Simulation summary

According to r2SCAN on HSE06 geometries, a Sc–Hf defect pair (ScAl–HfAl) in wurtzite AlN (charge 0, spin 1/2, about C1 symmetry, nucleus: Al with 4 N at 1.88 to 1.89 Å, 5.32 Å from the atom with the most spin) (remark: the isotropic part lacks core polarization) has an isotropic ²⁷Al HFCC of 19.7 MHz and a b(²⁷Al) = (A∥ − A_iso)/2 of 0.92 MHz.